Ru₃Ta₄O₁₄ in P4₂/mnm / r²SCAN / density ρ 8.73 g/cm³ / cohesive energy Ec 6.65 eV per atom / DOS(EF) 0.226 per eV per atom